Computed values

1. (001)-oriented AsPtSb surface in P213, 12.4 Å thick film: N12-SX (remark: doubtful: it includes the strain energy of another functional's geometry) surface energy σ 1.1 J/m2
2. Bi2Te3 (bismuth telluride) in Pnma: r2SCAN+rVV10 reciprocal of the direction-averaged inverse hole effective mass 0.315 m_e [lab value: Bi2Te3 (R-3m): hole mass = 0.21 m_e (300 K)]